Zr3Cu9Al2 (Immm); r²SCAN; permittivity at 633 nm (ε1) -5.0; permittivity at 633 nm (ε2) 17
K2MnF6 (P63mc); r2SCAN+U; hole mass (in the ab plane) 16 m_e; hole mass (along c) 32 m_e
ordered Cs0.75K0.25H (Cmmm); r2SCAN+rVV10; mean Bader basin volume (Cs) 41.4 Å³; mean Bader basin volume (K) 25.7 Å³; mean Bader basin volume (H) 20.3 Å³
Na3Ho3HfS8 (R-3m); r²SCAN; energy of formation -2.08 eV per atom